CCSD(T)//ωB97X-D3(BJ) run on gas-phase negative ion formation via e⁻ + AlH(OSiH3) → Al(OSiH3) + H⁻ (remark: not checked against measurements) finished: thermodynamic energy threshold E_thr at 0 K = 0.69 eV